Simulation summary

Q: What does DD-PBE0 on HSE06 geometries give for the Sc-N pair (Sc_Hf–N_O) in m-HfO2 (net charge +1, electron spin 1/2, host O site with 3 bonds to Hf averaging 2.08 Å, symmetry close to C1)?
A: The total spin-up minus spin-down population of the Hf atoms is 0.01 electrons, the total spin-up minus spin-down population of the N atoms is 0.79 electrons, the total spin-up minus spin-down population of the O atoms is 0.20 electrons and the total spin-up minus spin-down population of the Sc atoms is 0.00 electrons.